Relaxed structures from a DFT study of the aqueous cleavage of the Si-N bond of SiH(OH)2-NHSiH3 (a cluster model of silicon nitride) by HF2⁻ with NH4⁺; 3 further explicit waters, its parts already together

They can include metastable forms and fragments. Learned potentials proposed many of the starting structures.

The reactants' complex (2 F, 18 H, 2 N, 5 O and 2 Si atoms, singlet), relaxed in B3LYP-D4 in a continuum of water:
29
pbc="F F F"
O -0.186 -1.505 1.23
Si -0.211 -0.144 2.15
O 0.428 1.152 1.36
N -1.866 0.031 2.558
Si -3.222 -0.929 2.066
F 0.83 -1.253 -2.556
F 1.762 -1.879 -0.563
N 2.854 0.658 -0.085
O -0.616 1.915 -0.962
O 1.632 1.352 -2.561
O -1.702 -0.455 -1.885
H 0.555 -1.664 0.599
H 0.648 -0.27 3.346
H -0.011 1.465 0.512
H -2.087 0.789 3.207
H -4.439 -0.318 2.656
H -3.119 -2.337 2.53
H -3.374 -0.967 0.589
H 1.297 -1.584 -1.581
H 2.639 1.08 -1.01
H 2.747 -0.369 -0.178
H 2.14 0.984 0.596
H 3.8 0.905 0.223
H -1.117 1.116 -1.256
H 0.171 1.907 -1.549
H 1.914 1.726 -3.41
H 1.362 0.424 -2.745
H -2 -1.001 -1.141
H -0.828 -0.828 -2.139

The products' complex (2 F, 18 H, 2 N, 5 O and 2 Si atoms, singlet), relaxed in B3LYP-D4 in a continuum of water:
29
pbc="F F F"
O -2.56 -1.4 -1.579
Si -3.086 -1.17 -0.071
O -1.92 -0.85 1.019
N 2.586 0.842 -0.005
Si 2.725 0.829 1.728
F -3.825 -2.56 0.327
F -0.65 -0.104 -2.495
N 0.042 1.949 -0.914
O 0.402 -2.058 0.914
O 1.325 -1.501 -1.564
O -1.444 1.839 1.536
H -1.784 -0.852 -1.961
H -4.11 -0.127 0.066
H -1.032 -1.33 0.984
H 3.367 1.268 -0.507
H 3.643 -0.211 2.27
H 3.232 2.162 2.137
H 1.384 0.601 2.315
H -0.573 2.01 -0.076
H 2.35 -0.043 -0.466
H 0.065 2.852 -1.395
H 1.008 1.686 -0.595
H -0.302 1.197 -1.565
H 0.764 -1.914 -0.001
H 0.3 -3.017 1.002
H 0.577 -0.991 -1.989
H 1.476 -2.271 -2.131
H -2.304 2.284 1.571
H -1.656 0.882 1.444

An intermediate (2 F, 18 H, 2 N, 5 O and 2 Si atoms, singlet), relaxed in B3LYP-D4 in a continuum of water:
29
pbc="F F F"
O -0.854 -0.684 -0.941
Si -1.27 0.892 -1.258
O -0.108 2.097 -1.099
N -1.563 1.1 0.741
Si -2.702 -0.058 1.502
F -1.04 0.765 -2.948
F 2.785 -1.203 -0.853
N 0.967 -1.79 0.963
O 0.957 -1.883 -2.563
O 1.015 0.77 2.242
O 2.397 1.267 -0.037
H 1.038 -1.095 1.725
H -2.69 1.266 -1.417
H 0.206 2.435 -1.952
H -0.654 1.061 1.24
H -1.933 -1.261 1.876
H -3.76 -0.377 0.521
H -3.291 0.574 2.703
H -1.895 2.063 0.871
H 0.915 -2.74 1.338
H 0.121 -1.559 0.409
H -0.334 -1.136 -1.657
H 1.792 -1.669 0.308
H 1.115 -1.437 -3.408
H 1.718 -1.61 -1.971
H 1.628 1.031 1.505
H 1.306 1.263 3.023
H 2.567 0.353 -0.394
H 1.568 1.562 -0.469

An intermediate (2 F, 18 H, 2 N, 5 O and 2 Si atoms, singlet), relaxed in B3LYP-D4 in a continuum of water:
29
pbc="F F F"
O 1.475 -0.139 -0.724
Si 0.098 -0.444 -1.855
O 0.493 -2.101 -1.915
N -1.017 0.156 -0.668
Si -2.728 0.289 -0.818
F -1.262 -0.729 -2.946
F -0.296 -0.127 2.936
N 1.502 2.497 0.124
O 1.302 -1.274 1.637
O 0.424 -3.513 0.434
O -0.47 2.427 2.118
H 2.335 -0.367 -1.107
H 0.718 0.409 -2.903
H -0.063 -2.586 -2.543
H -0.643 0.403 0.246
H -3.162 1.201 -1.908
H -3.231 0.857 0.463
H -3.427 -1.008 -1.025
H 0.417 -3.048 -0.441
H 1.219 3.114 -0.645
H 2.415 2.802 0.475
H 0.79 2.544 0.894
H 1.561 1.503 -0.225
H 1.407 -0.792 0.756
H 0.438 -0.672 2.326
H -0.503 -3.74 0.606
H 0.951 -2.164 1.357
H -0.429 1.506 2.468
H -0.314 2.998 2.885
